First-principles data

Crystal, Space group, Case, Method, Result
As4 Bi1 Ga6 Sb1, "Pmn2_1, #31", "superlattice, 2/2 stacking", MACE-MPA-0 (machine-learned potential), V/N 26 Å³ per atom
Ga1 Re3, "I4/mmm, #139", -, r2SCAN meta-GGA, calculated density 17.92 g/cm3; mean nearest-neighbour (NN) spacing 2.679 angstrom; length of lattice vector a 3.789 angstrom; cell length c 8.112 angstrom; mean bond length at the Ga site for 12-fold coordination 2.743 angstrom
Mo1 S2 Se2 W1, "P-6m2, #187", "superlattice, 1/1 stacking", PBE+D3(BJ), stiffness matrix element C13 12.17 GPa; stiffness matrix element C33 68.08 GPa; stiffness matrix element C44 23.03 GPa; νH 0.197
Co1 Mn1 Ni1 Pt1, "P4mm, #99", -, r2SCAN+rVV10, "near-Fermi-level density of states (DOS, window half-width ≈ 0.4 eV) 0.710 states/eV per atom; electron spin polarization in an energy window around EF -56.21 %; highest spin moment of any atom 3.765 μ_B"
Hf1 N4 Ti2 Zr1, "Cm, #8", "superlattice, 1/1 stacking", DFT-LDA, "near-Fermi-level density of states (DOS, window half-width ≈ 0.4 eV) 0.380 states/eV per atom"
Ag2 Al1 Ga1 S4, "I-4, #82", -, HSE06@PBE, computed band gap 2.6 eV
Ge3 S2 Se2 Sn1, "Pm, #6", -, GW (G0W0 from PBE), computed band gap 1.0 eV
MoS2, -, "sheet, two layers, turned 180°, S over a hollow", DFT-LDA, E_vac − E_CBM 4.4 eV
S2 Se1 Te1 Zn4, "Cm, #8", "superlattice, 1/1 stacking", GLLB-SC, harmonic average of the effective mass of holes over crystal directions 0.357 m₀
Nb4AlGaC2, P-6m2, 3 + 3 superlattice, DFT (PBE), "near-Fermi-level density of states (DOS, window half-width ≈ 0.4 eV) 0.398 states/eV per atom"
InGaSeTe, -, "sheet, two layers, parallel, Se over a hollow", HSE06@PBE, computed band gap 1.6 eV
Co2 Cu1 Ge2, "Pmma, #51", -, r2SCAN meta-GGA, enthalpy of formation -0.1 eV atom⁻¹